Simulation summary

With DD-PBE0 on HSE06 geometries, we obtain for tellurium substituting for oxygen in monoclinic HfO2 (charge -1, spin 1/2, on the O site with 3 Hf at a mean 2.08 Å, about C1 symmetry, nucleus: Hf with 7 O at 2.05 to 2.28 Å, 5.45 Å from the atom with the most spin) an atomic spin population (Voronoi partitioning) of 0.005 electrons.